Computed values

atomic O adsorbed on bare Nb(110), coverage 0.81 per nm²; r2SCAN+rVV10 (remark: this method missed its lab check); ΔE_ads (negative means binding): -7.99 eV; adsorption energy referenced to half a gas-phase O2 molecule: -5.16 eV
N on O's site in amorphous In-Ga-Zn oxide (In:Ga:Zn = 1:1:2), at an O site originally bonded to Ga at 1.88 Å, Zn at 2.02 Å, Zn at 2.07 Å, Zn at 2.08 Å; DFT-HSE06 (remark: a learned potential made the glass; not checked against measurements, and a related check on crystals missed; the RPA puts such levels lower in energy; one site in one model; may include the glass's own relaxation; includes a lasting rearrangement of the glass); transition level ε(+/−) measured down from the CBM: 1.59 eV